Computed values

compound; space group; method; remark; E_form [eV/atom]
Ge₂SeTe; Cm; LDA; doubtful: it includes the strain energy of another functional's geometry; -0.07
BiSb₃As₄S₄; Cm; optB88-vdW; doubtful: it includes the strain energy of another functional's geometry; -0.17
VCu5; Cmmm; PET-OMat-S (machine-learned potential); -; 0.14
CuPt₄Ni₃; I4/mmm; r2SCAN; -; -0.14
Mn₃SnN; Cmcm; HSE06; doubtful: it relaxed to a cell whose proportions differ from the given one's by over 8%; -0.14
SrMg₂Au₂Al₂; R3̄m; rMS-RPBEl; -; -0.49
Pt2Pb5; R-3m; HSE06; -; -0.18
SrYCuS2Se; Cmcm; PBEsol; -; -1.69
As₂SbTe₃; P3̄m1; r²SCAN+rVV10; -; 0.01
YSbO₄; I4₁/amd; PBEsol; -; -2.32
AuAlSnSe4; I-4; PBEsol; -; -0.40
PbSn₄MgSe₆; P2/m; PET-OMat-S (machine-learned potential); -; -0.56